Task: estimate the TASK result for an O vacancy with 2 N in place of 2 O beside it near the interface of amorphous SiO2 on amorphous InGaZnO4 (1.2 Å into the amorphous InGaZnO4 from interface 2) (remark: one site in one model; one charge is only metastable; the glass itself may hold the carrier; the same calculation in HSE06 missed its lab check).
Answer: transition level above valence band of amorphous InGaZnO4 (+1/0) -0.26 eV and transition level above valence band of amorphous InGaZnO4 (0/-1) 2.56 eV

Task: estimate the HISS result for oxygen vacancy (V_O) close to the interface between amorphous Al₂O₃ and amorphous InGaZnO₄ (interface 1, depth 2.4 Å into a-InGaZnO₄, CN(Ga) = 2, CN(Zn) = 1) (remark: one site in one model; one charge is only metastable; the glass itself may hold the carrier; a nearby site is lower; a lower state of another sort isn't counted; not converged with the cell's size; a lower structure may be missing; the same calculation in HSE06 missed its lab check).
Answer: transition level above valence band of amorphous InGaZnO4 (+2/+1) 3.58 eV